DFT results

ωB97M-V/SMD//B3LYP-D4 predicts that the first intermediate (INT1) of the Ge(SiH3)(OH)2-SiH3 + OH⁻ reaction in water (Ge–Si bond cleavage, cluster model of SiGe) (6 further explicit waters, etchant at 1 mol/L, associative path; at this point: adduct) has a Wiberg bond index of the Ge–Si bond to the leaving group of 0.93, a charge of the central Ge in Knizia's intrinsic atomic orbital scheme of 0.87 e and a leaving-silicon IAO charge of 0.38 e.